Computed values

We ran r2SCAN+rVV10 on bis(ethylcyclopentadienyl)ruthenium adsorbed on a full inhibitor layer of (dimethylamino)dimethyl(octyl)silane (bound by SiMe2(nOct)(NMe2) → SiC12H28N* + ½ H2; 1.1 per nm²), less one molecule per cell, on bare TiN(100) (1.78 nm² cell) (remark: its electronic state is in doubt) and found that its shortest distance from the molecule's C to the surface's Ti is 2.97 Å, its height of the precursor's Ru above the undisturbed layer's top heavy atom is -0.3 Å and its net Bader charge of the adsorbed molecule is -0.06 e.